Simulation summary

[ωB97M-V//r2SCAN+rVV10] amorphous SiO2 with 4.1 OH per nm², tricarbonyl(trimethylenemethane)ruthenium adsorbed on a full inhibitor layer of trimethoxy(phenyl)silane (bound by SiPh(OMe)3 + H* → SiC8H11O2* + CH4O; 2.1 per nm²), 1.45 nm² cell (remark: not checked against measurements; one patch of a glass that a learned potential made; the slab has a lower form): molecular adsorption energy (negative if bound) = -0.73 eV
[optB88-vdW//r2SCAN+rVV10] a-Si3N4 slab terminated by NH2 (4.3 nm⁻²) and NH (4.3 nm⁻²), AsH3 adsorbed, cell footprint 1.16 nm² (remark: not checked against measurements; one patch of a glass that a learned potential made; the slab has a lower form): molecular adsorption energy (negative if bound) = -0.40 eV